Calculations on Pd8TeSe in C2 with HSE06 (remark: doubtful: it includes the strain energy of another functional's geometry) yield an energy of mixing from Pd4Te and Pd4Se in the Fdd2 structure of 6.943 meV/atom.